Formula & Symmetry & Case & Functional & Ionization potential (IP) [eV] \\
\hline
orthorhombic InS(001) surface & - & 3.9 Å film & HSE06 hybrid DFT & 5.93 \\
ordered In0.5Ga0.5P(11-20) surface & P3m1 & 4.0 Å film & PBEsol+D3(BJ) & 5.60 \\